First-principles data

compound, symmetry, case, theory, remark, result, experiment
YLuCl2Br4, C2, +1.5% biaxial strain in the (001) plane, vdW-DF2, -, calculated min. direct gap 4.024 eV, -
AlB2-type TaB2, P6/mmm, -1.5% uniaxial strain along [0001], HSE, -, calculated band gap 0.00 eV, "unstrained TaB2 (P6/mmm): band gap 0 eV (metallic, no gap)"
orthorhombic Ni2Cu3 intermetallic, #71, -, AM05, -, calculated band gap 0.00 eV, -
rhombohedral YLiPo2, #166, -, TM, -, formation energy -1.08 eV atom⁻¹, -
orthorhombic Al2CoSO8, #65, -, MS1, doubtful: it includes the strain energy of another functional's geometry, formation energy -1.83 eV atom⁻¹, -
tetragonal germanium tetrabromide, #121, P = 6 GPa, RS-DDH, -, calculated band gap 4.09 eV, -
tetragonal PtPd3Ni4 intermetallic, #139, "(001) biaxial strain, ε = -3%", GGA-PBEsol, -, volume per atom 12.4 Å3/atom, -
tetragonal calcium ruthenium carbide (CaRuC), #129, -, TPSS, doubtful: it includes the strain energy of another functional's geometry, formation energy 0.07 eV atom⁻¹, -
tetragonal W2AuAl intermetallic, #139, -, WC, -, electronic density of states near the Fermi level (within about 0.2 eV) 0.653 states/eV per atom; avg. Fermi velocity vF 4.232 10⁵ m/s, -
hexagonal strontium nickel copper silicide (SrNiCuSi), #186, +0.8% [11-20] uniaxial strain, r²SCAN, -, mean transverse strain ε_trans -0.213 %, -
orthorhombic tridymite (silica), #20, sheared by +5.4% between the [001] and [100] axes, DFT-LDA, -, calculated band gap 5.42 eV, "unstrained SiO2 (amorphous, fused silica): band gap 9.0 eV (298 K)"
Mn2MoN, R3m, -, DFT-LDA, -, electronic density of states near the Fermi level (within about 0.2 eV) 1.138 states/eV per atom; avg. Fermi velocity vF 2.312 10⁵ m/s; degree of spin polarisation around EF -4.42 %; maximum local spin moment 0.622 Bohr magnetons, -